crystal	space group	theory	remark	net magnetic moment μ [μB per atom]
YAu3P2	C2/m, No. 12	r2SCAN meta-GGA	-	0.00
Mn2Pt3S6	R-3m, No. 166	r2SCAN meta-GGA	-	0.73
BaNi2C2	Cmmm, No. 65	r2SCAN meta-GGA	-	0.00
Al2C	P-3, No. 147	r2SCAN meta-GGA	-	0.00
InTiIrO5	Cc, No. 9	r2SCAN+U	-	0.00
CeTh2P2N2	R-3m, No. 166	r2SCAN meta-GGA	-	0.00
CaCdVO3Te	P21, No. 4	r2SCAN meta-GGA	the magnetic order is undecided	0.14
Sr5CaRu3H18	I-4m2, No. 119	r2SCAN meta-GGA	-	0.00